Computed values

alpha-quartz germanium dioxide [P3<sub>1</sub>21, no. 152], nearest-neighbor P<sub>Ge</sub>–Hf<sub>Ge</sub> pair, charge +1, C1 symmetry, local vibrational mode: the 2nd highest of 9, mainly a stretch of O-P by DFT-r2SCAN → fractional contribution to the kinetic energy of the mode from one oxygen atom located 1.53 Å from the defect phosphorus 0.52, mode kinetic energy fraction on the defect P 0.24, fractional contribution to the kinetic energy of the mode from one oxygen atom located 1.52 Å from the defect phosphorus 0.15, angle between the c axis and the displacement of the defect P atom 82 degrees
splitting of chemisorbed COOH into adsorbed CO<sub>2</sub> and a hydrogen adatom on Al-terminated NiAl(100) by harmonic transition-state theory on RPBE//rev-vdW-DF2 → log10 of the forward rate coefficient in s⁻¹ at 200 °C 4.0, log10 of the forward rate coefficient in s⁻¹ at 300 °C 5.5, log10 of the forward rate coefficient in s⁻¹ at 400 °C 6.6, log10 k<sub>b</sub> (s⁻¹ per site, unit coverages) at 300 °C -2.4
amorphous indium gallium zinc oxide with an atomic ratio of In:Ga:Zn = 1:1:2, O atom (bonded to 1 In, 1 Ga and 1 Zn; to 1 In, 1 Ga and 2 Zn without the defect; 2.11 Å from the defect) at an O vacancy (charge +2; the missing O was bonded to 1 In and 2 Zn; nearest metals Zn at 2.0 Å, Zn at 2.4 Å, In at 2.7 Å, Ga at 3.1 Å and Ga at 3.5 Å) by DFT-r2SCAN (remark: such values missed their lab check; a learned potential made the glass) → ¹⁷O C_Q -3.84 MHz, asymmetry parameter η of the electric field gradient tensor 0.86
wet-etch step in which H<sub>3</sub>PO<sub>4</sub> in water breaks the Zr-O bond of the ZrO<sub>2</sub> cluster model Zr(OH)<sub>3</sub>-OZr(OH)<sub>3</sub>, no further explicit waters, etchant at 1 mol/L, a path on which the metal first binds the new group by LC-ωPBE-D3(BJ)/SMD//B3LYP-D4 (remark: this method missed its lab check; the change with temperature is unreliable; the metal has fewer neighbors than in many solids, so may react far more easily than its film; the metal may hold too few waters; ωB97M-V's barriers on metals are below measured ones; forms with a further bridge, which can be much lower, were left out) → log10(k<sub>Eyring</sub>/s⁻¹) per bond at 80 °C with 1 mol/L etchant 4.7, log10(k<sub>Eyring</sub>/s⁻¹) per bond at 160 °C with 1 mol/L etchant 6.2
amorphous In-Zn oxide (In:Zn = 1:5), In atom (bonded to 4 O; 3.23 Å from the defect) at an O vacancy (charge +2; the missing O was bonded to 4 Zn; nearest metals Zn at 2.1 Å, Zn at 2.4 Å, Zn at 2.5 Å, Zn at 3.1 Å and Zn at 3.2 Å) by DFT-r2SCAN (remark: not checked against measurements; a learned potential made the glass; includes a lasting rearrangement of the glass; without the cell's charged background, about 0.2 eV higher per unit of positive charge; with the core hole its sign may differ) → In 1s XPS binding energy shift (initial-state approximation) referenced to the mean of all In sites in the defect-free film 0.13 eV, defect-induced initial-state shift in the In 1s binding energy of the same atom -0.20 eV
a-Ru<sub>36</sub>W<sub>54</sub>N<sub>10</sub>, melt-quenched, atoms at rest by LDA + Kubo-Greenwood on PBEsol geometries (remark: the same calculation in r2SCAN missed its lab check on glasses; a learned potential made the glass) → ρ<sub>res</sub> 129 μΩ·cm
buckled-dimer Si<sub>0.5</sub>Ge<sub>0.5</sub>(100)p(2×2) surface without adsorbates, C atom (bonded to H, 2 C and Ru; one of 5 alike) of intact adsorbed Ru(EtCp)2, coverage 0.82 per nm² by r2SCAN on r2SCAN+rVV10 geometries (remark: one random arrangement of the alloy; partly dissociated, with a bond stretched by over 18%) → initial-state Bader charge of C (no core hole) -0.15 e, Bader charge on core-ionised C, counting the hole's positive charge -1.22 e, Bader electrons gained by the adsorbate upon core-hole creation (overestimates the charge transfer) 0.49, spread of the C 1s initial-state shifts across like atoms (highest minus lowest) 0.45 eV
H at an interstitial site in a-SnO<sub>2</sub> by DFT-r2SCAN (remark: a learned potential made the glass; not checked against measurements; the RPA puts such levels lower in energy) → standard deviation σ of the site-resolved (+1/-1) charge-state transition levels (hydride centers only at charge -1) 0.29 eV
polar orthorhombic Hf<sub>0.5</sub>Zr<sub>0.5</sub>O<sub>2</sub> (space group 29) with a cation-site Sn fraction of 6.25%, (001) film at +2% biaxial strain, one quasi-random Hf15Zr15Sn2O64 cell, uniform polarization reversal through the tetragonal structure by r2SCAN+rVV10 (remark: not checked against measurements; the tetragonal structure is no minimum here, so the path may pass by others) → energy of the switched state referenced to the as-built state, dopants staying on the same sites 2.2 meV per formula unit, half the switched polarization along c 42.6 μC/cm²
wurtzite aluminum nitride, nearest-neighbor Li<sub>Al</sub>–Ga<sub>Al</sub> pair, charge 0, spin 1, about Cs symmetry, nucleus: Al with 4 N at 1.87 to 1.92 Å, 1.92 Å from the atom with the most spin by r2SCAN on HSE06 geometries → ²⁷Al C<sub>Q</sub> 5.67 MHz, Voronoi atomic spin population ρ -0.002 electrons
non-crystalline SiOCN with 11 atom % H (represented by Si<sub>40</sub>O<sub>40</sub>N<sub>18</sub>C<sub>10</sub>H<sub>14</sub>), reaction Si-C + HCl → Si-Cl + H-C of one molecule with one Si-C bond, at one 1.98 Å bond picked for a low transition state, with the attacked Si bonded to 3 O and 1 C, and the leaving C to 2 H and 2 Si at angles of 101°, 102° and 140° to the bond by r2SCAN+rVV10 (remark: the glass is a bond-switching model; includes a lasting rearrangement of the glass) → zero-point vibrational energy correction for the pre-reactive complex with respect to the separated molecule and glass 0.05 eV, ZPVE contribution to the reaction energy ΔE<sub>r</sub> (w.r.t. the gas-phase reactant and guest-free glass) 0.16 eV
bare Cu2O(111), Cl atom (bonded to Cu of the surface) of reacted SiH2Cl2 (split into ClH2Si (on Cu and O) and Cl (on Cu)), coverage 0.81 per nm² by r2SCAN ΔSCF on r2SCAN+rVV10 geometries (remark: its lab check passed, but had no case like this; another termination may be more stable; the surface is metastable, as it has a lower form; includes a rearrangement of the slab; other products may be lower) → Cl 2p3/2 binding energy (referenced to the vacuum level of the adsorbate-free surface, calibrated to one measured line) 203.35 eV
TaN [Fm-3m], free-standing 0.47 nm thick (110) film, 3 atomic layers, 300 K, current along [1-10] by RPBE on rescaled r2SCAN geometries (remark: not checked against measurements; functionals differ widely on its moments) → ballistic conductance per unit width at E − E<sub>F</sub> = -0.2 eV 8.04 G₀/nm, ballistic conductance per unit width at E − E<sub>F</sub> = -0.1 eV 7.95 G₀/nm, ballistic conductance per unit width at E − E<sub>F</sub> = +0.1 eV 6.75 G₀/nm, ballistic conductance per unit width at E − E<sub>F</sub> = +0.2 eV 6.26 G₀/nm
ZrO<sub>2</sub>:Sr (Pca2₁, 6.25% cation-site substitution, 3.12% of O sites vacant for charge balance), (001) film at -2% biaxial strain, one quasi-random Zr30Sr2O62 cell, uniform polarization reversal through the tetragonal structure by HSE06 on r2SCAN+rVV10 geometries (remark: not checked against measurements; the tetragonal structure is distorted; the reversed state isn't stable) → E<sub>b</sub> to reach the tetragonal phase 24.2 meV per formula unit
Ge DB (Si3≡Ge•) near the relaxed-Si<sub>0.75</sub>Ge<sub>0.25</sub>(001)/SiO<sub>2</sub> interface, 0.5 Å into the Si0.75Ge0.25 from interface 2, total charge 0, reaction: Ge• + H2O → Ge-OH + H by r2SCAN + transition-state theory with a kT/h prefactor (remark: one path at one site in one model; the released atom ends up bonded, not free; an end point may not be fully relaxed; the products have a lower arrangement; not checked against measurements) → log10 k_−1 (k_−1 in s⁻¹, reverse step, ZPE-corrected) at 125 °C 7.1, log10 k_−1 (k_−1 in s⁻¹, reverse step, ZPE-corrected) at 400 °C 9.7
amorphous indium zinc oxide with an atomic In:Zn ratio of 2:1, O atom (neighbours Zn at 2.06 Å (which has 4 O), In at 2.14 Å (3 O), In at 2.18 Å (6 O), In at 2.22 Å (6 O); 2.82 Å from the defect) at an O vacancy holding one H (charge -1; as H on metal; the missing O was bonded to 3 In; nearest metals In at 1.8 Å, In at 2.1 Å, In at 2.7 Å, In at 3.5 Å and In at 3.6 Å) by HSE06 ΔSCF on r2SCAN geometries (remark: not checked against measurements; a learned potential made the glass; it may ionize in a larger cell; metals trap two of the electrons, and in HSE06 such forms are almost never as stable as charge +1; without the cell's charged background, about 0.2 eV higher per unit of positive charge) → ΔE<sub>B</sub>(O 1s) with respect to the pristine-film O average -0.03 eV
amorphous indium gallium zinc oxide with an atomic ratio of In:Ga:Zn = 2:3:1, Zn atom (bonded to 4 O; to 5 O without the defect; 3.85 Å from the defect) at an O vacancy (charge +2; the missing O was bonded to 1 In and 2 Ga; nearest metals Ga at 2.2 Å, In at 2.2 Å, Ga at 2.8 Å, Zn at 3.0 Å and In at 3.1 Å) by DFT-r2SCAN (remark: not checked against measurements; a learned potential made the glass; without the cell's charged background, about 0.2 eV higher per unit of positive charge; with the core hole its sign may differ) → Zn 1s XPS binding energy shift (initial-state approximation) referenced to the mean of all Zn sites in the defect-free film 0.07 eV, defect-induced initial-state shift in the Zn 1s binding energy of the same atom 0.32 eV
reaction Ru(PhEt)(chd)* + O* → Ru(cyclo[C(CH2CH2)CHCHCHCHCH])(chd)* + OH* on Ru(10-15), PhEt: ethylbenzene, chd: 1,3-cyclohexadiene by harmonic transition-state theory on optB88-vdW//rev-vdW-DF2 (remark: the same calculation in rev-vdW-DF2 missed its lab check on barriers; a bond is so stretched that an adsorbate may be little more than its pieces) → log10 k<sub>b</sub> (s⁻¹ per site, unit coverages) at 300 °C 0.7
an O vacancy holding one H in amorphous In-Si oxide (In:Si = 14:1), charge +1, with H bonded to In at 1.81 Å, In at 1.99 Å, and 2.68 Å from the nearest O by DFT-r2SCAN (remark: a learned potential made the glass; this method's wavenumbers just missed their lab check) → maximum harmonic vibrational wavenumber of H 1579 cm⁻¹, net Bader charge of H -0.43 e
otherwise uncovered (110) surface of InAs, reaction PH3(g) + Cl* → PH2* + HCl(g) (exchange with a surface group; the molecule's H atom bonds to the surface group's Cl atom, and the rest of the molecule stays on the surface) at a surface In atom, a neighbouring As bears H, 1.57 nm² cell by rev-vdW-DF2//r2SCAN+rVV10 (remark: not checked against measurements) → E<sub>ads</sub> before reaction (negative = bound) -0.75 eV, reaction energy ΔE, separated reactants → separated products 0.93 eV
reaction Al(CH3)* → Al* + CH3* on Al/Ir-terminated IrAl(110) precovered with 9.8 Al per nm², 1.02 nm² cell by harmonic transition-state theory on rev-vdW-DF2 (remark: this method missed its lab check on clean surfaces' barriers; an adsorbed state may be short-lived; the search may have missed a lower arrangement of the layer) → log10 of the forward rate coefficient in s⁻¹ at 200 °C 8.0, log10 of the forward rate coefficient in s⁻¹ at 300 °C 8.8, log10 of the forward rate coefficient in s⁻¹ at 400 °C 9.4
Ge(100)-(2×1) saturated with coadsorbed OH and H (one of each per dimer, OH in a same-side arrangement along the row), etch step (*Ge)2(*GeH)Ge(OH) + H2O(g) + H2O(g) → (*Ge)(*GeH)Ge(OH)2 + *GeH + H2O(g) (H2O breaking the Ge-Ge back bond, with a second H2O as the proton's relay), at the Ge that starts bonded to O at 1.80, Ge at 2.44, Ge at 2.45 and Ge at 2.52 Å, whose 2.45 Å bond breaks, 1.28 nm² cell by transition-state theory on RPBE//r2SCAN+rVV10 (remark: r2SCAN+rVV10 missed its lab check on barriers) → log10 of the forward rate constant (s⁻¹) at 25 °C, starting from the adsorbed reactant -20.6, log10 of the forward rate constant (s⁻¹) at 250 °C, starting from the adsorbed reactant -6.8, log10 of the forward rate constant (s⁻¹) at 600 °C, starting from the adsorbed reactant 0.5
amorphous In-Ga oxide (In:Ga = 3:1), O atom (bonded to 3 In; 2.64 Å from the defect) at interstitial H (charge +1; as a hydroxyl; nearest metals Ga at 2.5 Å, In at 2.6 Å, In at 2.9 Å, In at 3.0 Å and In at 3.1 Å) by LAK on r2SCAN geometries (remark: such values missed their lab check; a learned potential made the glass) → ¹⁷O C_Q 6.01 MHz
the aqueous cleavage of the Ge-O bond of Ge(OGeH3)(OH)2-OGeH3 (a cluster model of GeO2) by H2O2 (keeping its O-O bond), 3 further explicit waters, etchant at 1 mol/L, associative path by LC-ωPBE-D3(BJ)/SMD//B3LYP-D4 (remark: this method missed its lab check) → largest free energy barrier at 25 °C measured from the reactants or any preceding minimum 61.4 kJ/mol, log10(k<sub>Eyring</sub>/s⁻¹) per bond at 25 °C with 1 mol/L etchant 2.0
intermediate in the aqueous cleavage of the Si-H bond of SiH(SiH3)2-H (a cluster model of silicon) by F⁻, no further explicit waters, etchant at 1 mol/L, associative path; at this point: adduct by B3LYP-D4/C-PCM → Si–H distance to the leaving group 1.497 Å, Si–F distance to the incoming group 1.795 Å, ∠(new ligand–central atom–leaving group) 90 degrees
hexagonal Ta<sub>2</sub>AlC [P6<sub>3</sub>/mmc, no. 194], N at a vacancy trap on the C sublattice, N next to 6 Ta, including the vacancy's formation, N taken from NH3 with release of H2, removed C referred to the pure element by r2SCAN+rVV10 on rescaled r2SCAN geometries (remark: not checked against measurements) → solution energy without ZPE correction 0.46 eV, dissolution energy with r2SCAN zero-point correction 0.04 eV
gas-phase dissociative ionization e⁻ + YEt2(NH2) → YEt2 + NH2⁺ + 2 e⁻ by r2SCAN-D4//ωB97X-D3(BJ) (remark: not checked against measurements) → 0 K thermochemical limit for the reaction 15.16 eV
CuCl2(001), top Cu atom (originally bonded to 4 Cl) carrying 1 PF3, 1.67 nm² cell by r2SCAN+rVV10 (remark: a lower magnetic state may exist; a state may be metastable) → q<sub>Bader</sub>(Cu) 0.91 e, sum of the Bader charges of the ligands 0.21 e, displacement of the Cu atom away from the surface 1.38 Å, smallest bond length linking the copper atom to the surface 2.29 Å, remaining back-bond count of the Cu atom to the surface 4
bare Pt(111), C atom (in C12H9Co2O6; bonded to 4 C) of reacted dicobalt hexacarbonyl tert-butylacetylene (split into C12H9Co2O6 (on Pt) and H (on Pt)), coverage 0.94 per nm² by r2SCAN ΔSCF on r2SCAN+rVV10 geometries (remark: not checked against measurements; other products may be lower) → core-level C 1s binding-energy shift (relative to C bonded to 4 C in gaseous CCTBA, after adding the adsorbate-free surface's work function) -1.11 eV, initial-state part of the C 1s shift (relative to C bonded to 4 C in gaseous CCTBA, after adding the adsorbate-free surface's work function) 0.68 eV, final-state (screening) part of the C 1s shift (relative to C bonded to 4 C in gaseous CCTBA, after adding the adsorbate-free surface's work function) -1.79 eV
gaseous In(OMe)3, name: trimethoxoindium by G0W0@ωB97X-D3(BJ)//ωB97X-D3(BJ) (remark: not checked against measurements) → vertical ionization energy from occupied level 2 (counted from the HOMO, degenerate levels as one) 10.7 eV, vertical ionization energy from occupied level 3 (counted from the HOMO, degenerate levels as one) 11.6 eV, vertical ionization energy from occupied level 4 (counted from the HOMO, degenerate levels as one) 14.4 eV, vertical ionization energy from occupied level 5 (counted from the HOMO, degenerate levels as one) 14.7 eV, vertical ionization energy from occupied level 6 (counted from the HOMO, degenerate levels as one) 15.3 eV, vertical ionization energy from occupied level 7 (counted from the HOMO, degenerate levels as one) 15.4 eV
ordinary Si-O bond near the interface of SiO<sub>2</sub> with Si(001), 0.7 Å into the amorphous SiO2 from interface 1, total charge 0, reaction: among the atoms of Si-O + HCl, a step that breaks Cl-H and forms Si-Cl and O-H by DFT-r2SCAN (remark: one path at one site in one model; not checked against measurements) → energy change from the isolated neutral site and gaseous HCl to the initial state -0.18 eV, final-state energy relative to the isolated neutral site and gas-phase HCl 1.31 eV
monoclinic ScAl<sub>7</sub>N<sub>8</sub> [Cm, no. 8], Pd<sub>i</sub>, an ordered alloy by DFT-r2SCAN (remark: the spin is unsure; a lower state may be missing) → unpaired electron number in the q = -2 state 0.0, local magnetic moment on the Pd atom in charge state +3, within its PAW sphere 0.36 μ_B, local magnetic moment on the Pd atom in charge state +2, within its PAW sphere 0.91 μ_B, local magnetic moment on the Pd atom in charge state +1, within its PAW sphere 0.48 μ_B, local magnetic moment on the Pd atom in charge state -1, within its PAW sphere 0.20 μ_B